Simulation summary

Task: estimate the r²SCAN+rVV10 result for tolovkite (IrSbS).
Answer: formation energy from the elements -0.60 eV per atom

Task: estimate the rev-vdW-DF2 result for GeHCl3 [P6_3].
Answer: formation energy from the elements -0.78 eV per atom

Q: What does r²SCAN+rVV10 give for RaPoO3 [R3c]?
A: The formation energy from the elements is -2.00 eV per atom.

Q: What does r²SCAN give for Cd2AgPd [Fm-3m]?
A: The formation energy from the elements is -0.26 eV per atom.

Q: What does PBEsol give for Zr3LiP4 [I4/mmm]?
A: The formation energy from the elements is -1.19 eV per atom.

Q: What does PBEsol give for CsTaB2O6 [Amm2]?
A: The formation energy from the elements is -2.64 eV per atom.

Task: estimate the r²SCAN+D4 result for BiSbSe2S [P3m1].
Answer: formation energy from the elements -0.32 eV per atom

Task: estimate the PBE result for Rh3LuB2 [P6/mmm].
Answer: formation energy from the elements -0.70 eV per atom